DFT results

r²SCAN gives β-Ga2O3 (C2/m) with Ta on 2.5% of the Ga sites (9.5×10²⁰ cm⁻³) (periodic array of neutral dopants, site beside 6 O, at the undoped r2SCAN lattice, site symmetry m, no spin-orbit coupling) (remark: the same calculation in HSE06 missed its lab check) a calculated change in the band gap (undoped host with as many electrons in jellium) of -0.012 eV, a rise of the absorption edge (undoped host with as many electrons in jellium) of 1.039 eV, an optical effective mass (undoped host with as many electrons in jellium) of 0.425 m_e and a unscreened plasma energy (undoped host with as many electrons in jellium) of 1.76 eV. r²SCAN predicts that InSb (space group F-43m) doped with 2.3×10²⁰ cm⁻³ Si occupying 1.56% of the Sb sublattice (periodically arranged neutral impurities, cell dimensions from r2SCAN+rVV10 for the undoped crystal, no spin-orbit interaction) (remark: the same calculation in HSE06 missed its lab check) has a calculated change in the band gap (undoped host with as many holes in jellium) of 0.002 eV, a rise of the absorption edge (undoped host with as many holes in jellium) of 0.259 eV, an optical effective mass (undoped host with as many holes in jellium) of 0.365 m_e and a unscreened plasma energy (undoped host with as many holes in jellium) of 0.922 eV. r²SCAN predicts that heavily arsenic-doped SnO$_{2}$ (P42/mnm) with 2.08% tin-site substitution (5.7×10²⁰ cm⁻³) (periodic neutral impurities, r2SCAN lattice of the undoped host, spin-orbit coupling neglected) (remark: the same calculation in HSE06 missed its lab check) has a calculated change in the band gap (undoped host with as many electrons in jellium) of -0.003 eV, a rise of the absorption edge (undoped host with as many electrons in jellium) of 1.026 eV, an optical effective mass (undoped host with as many electrons in jellium) of 0.344 m_e and a unscreened plasma energy (undoped host with as many electrons in jellium) of 1.52 eV. LAK on r2SCAN geometries predicts that wurtzite CdSe (P63mc) with Cl on 2.78% of the Se sites (4.9×10²⁰ cm⁻³) (periodic array of neutral dopants, at the undoped r2SCAN+rVV10 lattice, no spin-orbit coupling) (remark: the same calculation in HSE06 missed its lab check) has a calculated change in the band gap (undoped host with as many electrons in jellium) of -0.003 eV, a rise of the absorption edge (undoped host with as many electrons in jellium) of 1.157 eV, an optical effective mass (undoped host with as many electrons in jellium) of 0.337 m_e and a unscreened plasma energy (undoped host with as many electrons in jellium) of 1.41 eV. LAK on r2SCAN geometries gives AlP (space group F-43m) doped with 3.8×10²⁰ cm⁻³ Te occupying 1.56% of the P sublattice (periodic neutral impurities, r2SCAN lattice of the undoped host, spin-orbit coupling neglected) (remark: the same calculation in HSE06 missed its lab check) a calculated change in the band gap (undoped host with as many electrons in jellium) of -0.001 eV, an optical effective mass (undoped host with as many electrons in jellium) of 0.419 m_e and a unscreened plasma energy (undoped host with as many electrons in jellium) of 1.12 eV. TASK on r2SCAN geometries predicts that BP (F-43m) with Si on 1.56% of the B sites (6.7×10²⁰ cm⁻³) (periodic array of neutral dopants, at the undoped r2SCAN lattice, no spin-orbit coupling) (remark: the same calculation in HSE06 missed its lab check) has a calculated change in the band gap (undoped host with as many electrons in jellium) of -0.010 eV, an optical effective mass (undoped host with as many electrons in jellium) of 0.352 m_e and a unscreened plasma energy (undoped host with as many electrons in jellium) of 1.62 eV. TASK on r2SCAN+rVV10 geometries gives 2H-MoS$_{2}$ (P63/mmc) substitutionally doped with antimony to 3.7×10²⁰ cm⁻³ (1% of the sulfur sites) (bulk layered host at its undoped r2SCAN+rVV10 lattice constants, regularly spaced neutral dopants, without spin-orbit effects) (remark: the same calculation in HSE06 missed its lab check; the band edge that is followed isn't the host's outermost in this method) a calculated change in the band gap (undoped host with as many holes in jellium) of 0.003 eV. TASK on r2SCAN geometries predicts that AlAs (F-43m) with Mg on 1.56% of the Al sites (3.4×10²⁰ cm⁻³) (periodic array of neutral dopants, at the undoped r2SCAN lattice, no spin-orbit coupling) (remark: the same calculation in HSE06 missed its lab check) has a calculated change in the band gap (undoped host with as many holes in jellium) of 0.014 eV, an optical effective mass (undoped host with as many holes in jellium) of 0.540 m_e and a unscreened plasma energy (undoped host with as many holes in jellium) of 0.934 eV.